Computed values

| Formula | Space group | System | Theory | Remark | Result |
|---|---|---|---|---|---|
| clean Ru(10$\bar{1}$0) surface after uptake of 2.2 F atoms/nm² | - | reaction HF(g) → F(surface) + 1/2 H2(g), surface unit cell of 0.92 nm² | r2SCAN+rVV10 | this method missed its lab check; not fully relaxed; r2SCAN+rVV10's magnetism here may be an artefact | mean reaction energy (from zero up to this coverage) -0.76 eV |
| ScAl | Pm$\bar{3}$m | Ir diffusing by the vacancy mechanism, substitutional on the Sc site, paired with V_Sc | optB86b-vdW on r2SCAN geometries | not checked against measurements; a lower resting form in this method isn't counted; activation energies built on it missed their lab check | migration barrier (in all three dimensions) 1.21 eV; top of the highest hop in which the guest moves (above the lowest guest-vacancy pair) 1.21 eV |
| aqueous conversion of [Sr(C3H3O4)(H2O)6]⁺ (square antiprismatic, singlet, ligand bound by 2 carboxyl O, protonated at carboxyl O) to [Sr(C3H3O4)(H2O)7]⁺ (square antiprismatic, singlet, ligand bound by 1 carboxyl O, protonated at carboxyl O) | - | balanced by liquid water; ligand, in any protonation state: malonate | ωB97M-V/SMD//B3LYP-D4 with 12 explicit outer waters and a learned potential's vibrations | not checked against measurements; unsure by about 10 kJ/mol | standard Gibbs energy change at 25 °C 14.0 kJ/mol |
| the first transition state in the aqueous oxidation of the Si-Si bond of Si(OH)3-SiH2SiH3 (a cluster model of silicon) by peracetic acid | - | 3 further explicit waters, etchant at 1 mol/L, multistep oxidation; at this point: Si-O forms and H transfer | ωB97M-V/SMD//B3LYP-D4 | - | Si-Si Wiberg bond order (bond to the leaving group) 0.88; intrinsic atomic orbital charge on the central Si 1.52 e; intrinsic atomic orbital charge on the leaving Si 0.11 e; Si-O Wiberg bond order (forming bond) 0.26 |
| HfZrO4 | Pc | W on Hf's site next to interstitial H, net spin 1 μB at charge +2 and 2 μB at charge +1, in a metastable form at charge +2 | r²SCAN | the pair isn't bound at some charges; such values missed their lab check | emission width at 0 K (electron capture at charge +2) 0.52 eV |
| hexagonal lanthanum(III) oxide | P$\bar{3}$m1 | substitutional K impurity at the La site | DD-RSH-CAM | r2SCAN misplaces the host's 4f levels; the host's gap may be too wide | transition level above valence band (0/-2) 1.96 eV; transition level below conduction band (0/-2) 4.27 eV |
| hydrolytic cleavage of the Si-O linkage of Si(CH$_2$CH$_2$CF$_3$)(OH)$_2$-OSiH$_3$ in neutral water (cluster model, low-k film or silane monolayer) | - | associative route in pure H₂O, 3 explicit waters in addition to the reactants | ωB97M-V/SMD//B3LYP-D4 | this method missed its lab check | Gibbs energy of the reactant complex relative to the separated reactants (25 °C) 11.0 kJ/mol; Gibbs energy of the intermediate relative to the separated reactants (adduct, 25 °C) 103.9 kJ/mol; Gibbs energy of the product complex relative to the separated reactants (25 °C) 27.8 kJ/mol |
| Σ5 (110)/(7-10)[001] asymmetric tilt grain boundary in bcc Fe | - | - | GGA-PBEsol | not checked against measurements; the boundary has opposed moments; the cleaved cell has opposed moments | work of separation 4.07 J/m² |
| the reaction Cu(P(CH3)3)(Cp)* → Cu(cyclo[CCHCHCHCH])(P(CH3)3)* + H* on Al-terminated θ-CuAl2(001) precovered with 21.9 Cu per nm² | - | 1.83 nm² cell | rev-vdW-DF2 | this method missed its lab check on clean surfaces' barriers; an adsorbate's ring lies on the surface, and has nearly left its metal; it may split as it lands; the layer has a lower arrangement that the search missed; the surface itself rearranges; the layer is metastable | activation barrier from the adsorbed reactant 1.31 eV |
| wurtzite ZnO | P63mc | Cu on Zn's site next to Si on Zn's site, in its lowest form at each charge | HSEsol | not checked against measurements | relaxation volume (charge +2, Fermi level at the valence band top) 1.3 Å³; relaxation volume (charge +2, Fermi level at the conduction band bottom) 6.0 Å³; slope of the formation energy with tensile biaxial strain in the (001) plane (charge +2, Fermi level at the valence band top) -84 meV/%; slope of the formation energy with tensile strain under uniaxial stress along [100] (charge +2, Fermi level at the valence band top, minimum over orientations) -29 meV/%; slope of the formation energy with tensile strain under uniaxial stress along [100] (charge +2, Fermi level at the valence band top, maximum over orientations) -11 meV/% |
| clean silicon (111)-2×2 with adatoms | - | band of the Si-H stretch of SiH bonded to three Si (one mode per cell) at the reacting site after the step SiH2Cl2(g) → SiHCl2* + H* (at an adatom and the nearest rest atom (bare Si and bare Si)), 1.5 nm² supercell | GGA-PBEsol | not checked against measurements; the product may have lower forms | infrared intensity (per cell, field normal to the surface) 3.5 km/mol |
| hydroxylated α-Al$_2$O$_3$(0001) surface with 15.3 bridging OH groups per nm² | - | Cl atom (in CH3AlClO3; bonded to Al; accepting an H bond from O) of the adsorbed product of the step O-AlMeCl* + O3 → O-AlCl(OOOMe)* (earlier: AlMe2Cl monomer binds at O-H and loses Me as CH4), adsorbate coverage of 0.73 per nm² | PBEsol ΔSCF on r2SCAN+rVV10 geometries | its lab check passed, but had no case like this; the product may have lower forms | core-level Cl 2p3/2 binding energy (from the vacuum level of the adsorbate-free surface, calibrated to one measured line) 202.51 eV |
| attack of aqueous HF$_2$⁻ on the SiGeSn cluster model Si(SiH$_3$)(SnH$_3$)(OH)-SiH$_3$ with cleavage of the Si–Si bond | - | 3 extra explicit H2O, [etchant] = 1 M, associative pathway | ωB97M-V/C-PCM//B3LYP-D4 | this method missed its lab check; the change with temperature is unreliable | log10 of the Eyring rate per bond in s⁻¹ (80 °C, 1 mol/L of etchant) 0.6 |
| germanium | - | substitutional N dopant complexed with a substitutional Al dopant, spin magnetic moments of 1 and 0 μB in charge states -1 and -2, respectively | HISS | one charge is never the lowest (negative U); such values missed their lab check | relaxation energy (charge -1, from the geometry of charge -2) 0.39 eV; Huang Rhys factor (charge -1, from the geometry of charge -2) 24; effective phonon energy (charge -1, along the -1/-2 configuration coordinate) 16 meV; relaxation energy (charge -2, from the geometry of charge -1) 0.33 eV; Huang Rhys factor (charge -2, from the geometry of charge -1) 21; effective phonon energy (charge -2, along the -1/-2 configuration coordinate) 16 meV |
| Mg at the Σ19 (331)[1-10] symmetric tilt grain boundary in fcc Al | - | substituting on the most compressed Al site, one solute atom per 0.87 nm² | r²SCAN | this method missed its lab check | segregation energy from a substitutional site in bulk Al (negative if bound) 0.00 eV |
| gas-phase ligand exchange between RuCl4 and AlI3 to form RuCl3I and AlClI2 | - | - | PW6B95-D3(BJ)//ωB97X-D3(BJ) | not checked against measurements; a ground state's spin is unsure | reaction enthalpy at 298 K -50.1 kJ/mol |
| amorphous Ga-Zn oxide (Ga:Zn = 1:2) | - | O atom (neighbours Ga at 1.83 Å (which has 4 O), Zn at 1.92 Å (4 O), Zn at 1.98 Å (5 O), Zn at 2.47 Å (5 O)), defect-free, quenched sample 4, 1 eV broadening, energy scale calibrated to ZnO's measured peak | r2SCAN with half a core hole | not checked against measurements; a learned potential made the glass | peak cross-section of the O K-edge absorption (1st of 3 peaks) 1.06 Mb; peak cross-section of the O K-edge absorption (2nd of 3 peaks) 1.22 Mb; peak cross-section of the O K-edge absorption (3rd of 3 peaks) 0.51 Mb |
| amorphous In-Zn oxide (In:Zn = 1:5) | - | Zn atom (bonded to 4 O; to 5 O without the defect; 3.79 Å from the defect) at interstitial H (charge -1; as a hydroxyl; nearest metals Zn at 2.5 Å, Zn at 2.5 Å, Zn at 2.5 Å, Zn at 2.6 Å and Zn at 3.1 Å) | HSE06 on r2SCAN geometries | such values missed their lab check; a learned potential made the glass; it may ionize in a larger cell; metals trap two of the electrons, and in HSE06 such forms are almost never as stable as charge +1 | quadrupole coupling C_Q of ⁶⁷Zn -23.4 MHz |
| Co 5-atom cluster supported on TiN(111) with a complete NH layer occupying the next layer of N sites | - | unreacted adsorbed state | RPBE | the same calculation in r2SCAN+rVV10 missed its lab check; rests on an intact structure that is metastable against reacting with the surface; an idealized termination; the flat form isn't level | energy of the heaped or upright form less the flat-lying form -0.96 eV |
| gaseous GeCl4(NHMe2) | - | name: tetrachloro(dimethylamine)germanium | G0W0@ωB97X-D3(BJ)//ωB97X-D3(BJ) | - | binding energy of occupied level 7 (counted from the highest, with levels of like energy grouped) 14.2 eV; binding energy of occupied level 8 (counted from the highest, with levels of like energy grouped) 14.8 eV; binding energy of occupied level 9 (counted from the highest, with levels of like energy grouped) 15.1 eV; binding energy of occupied level 10 (counted from the highest, with levels of like energy grouped) 16.4 eV; binding energy of occupied level 11 (counted from the highest, with levels of like energy grouped) 16.8 eV; binding energy of occupied level 12 (counted from the highest, with levels of like energy grouped) 18.0 eV |
| amorphous phase of GeS$_2$ | - | reaction S-S + NH3 → S-NH2 + H-S of one molecule with one S-S bond, at one 2.05 Å bond picked for a low transition state and for a low product, with the attacked S bonded to 1 S and 1 Ge, and the leaving S to 1 S and 1 Ge at an angle of 104° to the bond | r2SCAN on r2SCAN+rVV10 geometries | not checked against measurements; a learned potential made the glass; other bonds change too | energy of the molecule beside the bond before it reacts (relative to the free gas and the empty glass) -1.34 eV |
| a-InGaZnO (In:Ga:Zn = 2:3:1) | - | O atom (bonded to 2 In and 1 Ga; 3.26 Å from the defect) at an O vacancy holding one H (charge +1; as H on metal; the missing O was bonded to 3 In and 1 Ga; nearest metals In at 2.3 Å, In at 2.4 Å, Ga at 2.4 Å, In at 2.5 Å and Ga at 2.8 Å) | r²SCAN | not checked against measurements; a learned potential made the glass; without the cell's charged background, about 0.2 eV higher per unit of positive charge; with the core hole its sign may differ | initial-state O 1s binding-energy shift (relative to its element's mean in the defect-free film) -0.22 eV; initial-state O 1s binding-energy shift (relative to the same atom without the defect) -0.08 eV |
| Ru solutes at the coherent Σ3 (112) twin, tilt axis [1$\bar{1}$0], in bcc W | - | dopant on W site, 1.36 dopant atoms/nm² | r2SCAN + Landauer transport | this method missed its lab check on pure metals' clean boundaries; the functionals differ widely on the added resistance; may not be converged | specific resistance added to the clean boundary's 0.014 fΩ m²; specific resistance 1.01 fΩ m²; mean electron reflection probability 45.8 %; Landauer conductance per area 0.4542 ×10¹⁵ S/m² |
| the Mo vacancy on Mo/Si-terminated C11b MoSi2(110) | - | ideal cut | RPBE | the same calculation in r2SCAN missed its lab check on pure metals' adatoms; a lower path may exist; uses lower magnetic states in which it wasn't relaxed; this ideal face wouldn't be stable in equilibrium | migration barrier (along [-110]) 2.00 eV; migration barrier (across [-110]) 2.21 eV |
| a single Sn adatom at an A step (with a square microfacet) of Pd(111) | - | - | transition-state theory on r2SCAN+rVV10 with PBEsol's prefactor | this method missed its lab check on barriers; the slab's magnetism may be an artefact | rate per path of hopping on the terrace (25 °C) 1.6e+10 s⁻¹; rate per path of hopping on the terrace (100 °C) 4e+10 s⁻¹ |
| amorphous In-Ga-O with In:Ga = 1:5 | - | O atom (bonded to 3 Ga; 3.11 Å from the defect) at an O vacancy (charge 0; the missing O was bonded to 3 Ga; nearest metals Ga at 1.4 Å, Ga at 1.7 Å, Ga at 2.8 Å, Ga at 3.1 Å and Ga at 3.3 Å) | HSE06 on r2SCAN geometries | such values missed their lab check; a learned potential made the glass; includes a lasting rearrangement of the glass | quadrupole coupling C_Q of ¹⁷O 5.77 MHz |
| bare Cu(110) | - | C atom (in C2H5; bonded to 3 H and C) of the adsorbed product of the step ZnEt2 → ZnEt* + Et*, coverage 0.93 per nm² | RPBE ΔSCF on r2SCAN+rVV10 geometries | its lab check passed, but had no case like this; the product may have lower forms | core-level C 1s binding energy (from the Fermi level, calibrated to one measured line) 284.23 eV |
| baddeleyite (zirconium oxide) | - | missing O atom complexed with a substitutional Cl impurity at the O site, charge +2, spin 1/2, on the O site with 3 Zr at a mean 2.09 Å and the O site with 3 Zr at a mean 2.09 Å, about C1 symmetry, nucleus: Zr with 5 O at 2.02 to 2.14 Å and 1 Cl at 2.43 Å, 3.61 Å from the atom with the most spin | DD-PBE0 on HSE06 geometries | hardly checked against measurements for such a metal; much of the isotropic part may be the PAW potential's error; the isotropic part is numerically unsure by about 3 MHz; the orbital term is left out, and may be large; the isotropic part lacks core polarization | isotropic ⁹¹Zr hyperfine coupling a -3.35 MHz |
| reaction AlH(Cp)* → AlH* + (Cp)* on Al-terminated NiAl(100) | - | - | harmonic transition-state theory on RPBE//rev-vdW-DF2 | an adsorbate's ring lies on the surface, and has nearly left its metal; the barrier may be far too high, as the path may not begin at the reactant's lowest pose; no saddle, as the path falls straight to the products | log10 of the forward rate constant in s⁻¹ (200 °C) 8.5; log10 of the forward rate constant in s⁻¹ (300 °C) 9.5; log10 of the forward rate constant in s⁻¹ (400 °C) 10.2 |
| silanol-terminated SiO$_2$ (α-cristobalite, (101) face) with 4.9 single ≡Si–OH sites per nm² | - | Cl atom (bonded to Mo; accepting an H bond from O; one of 4 alike) of intact adsorbed MoCl5, adsorbate coverage of 0.61 per nm² | r2SCAN+rVV10 | - | bond length Cl-Mo 2.31 Å; hydrogen-bond length from H to its acceptor (accepted from O) 2.50 Å; height above the adsorbate-free surface's top heavy atom 1.5 Å |
| gallium(III) nitride | - | substitutional Mg impurity at the Ga site complexed with a substitutional Fe impurity at the Ga site, charge 0, spin 2, about Cs symmetry, nucleus: Ga with 4 N at 1.93 to 1.96 Å, 3.2 Å from the atom with the most spin, mean of 2 alike | HSE | - | quadrupole coupling eQVzz/h of ⁶⁹Ga 10.9 MHz; field-gradient asymmetry η 0.60; net spin on the atom (in its Voronoi cell) 0.017 electrons; net s spin on the atom (in its PAW sphere) 0.004 electrons; net p spin on the atom (in its PAW sphere) 0.014 electrons |
| gaseous RuCpBr(CO)2 | - | - | ωB97X-D3(BJ) | - | dipole moment 5.91 D |